When MgY₃N (space group Pm3̄m, #221) is calculated with SCAN (remark: doubtful: it includes the strain energy of another functional's geometry), the formation energy is -0.86 eV per atom.
We ran DFT (PBEsol) on K₂InBiI₆ (space group R3, #146) and found that its elastic Debye temperature is 93.29 K.